TASK run on SrBa2TeO6 (space group R-3, No. 148) finished: calculated TASK lowest direct band gap minus fundamental band gap = 0.10 eV
PBE run on LaAsOS2 (space group P2_1/c, No. 14) finished: total magnetic moment per atom = 0.00 Bohr magnetons per atom
r2SCAN run on MgB2C2 (space group Imm2, No. 44) finished: total magnetic moment per atom = 0.00 Bohr magnetons per atom
r2SCAN run on TcNbB2 (space group Amm2, No. 38) finished: ρ = 8.36 g cm⁻³, energy relative to competing phases = 51 meV per atom, crystal binding energy relative to isolated atoms = 6.86 eV/atom, Fermi-level density of states = 0.45 per eV per atom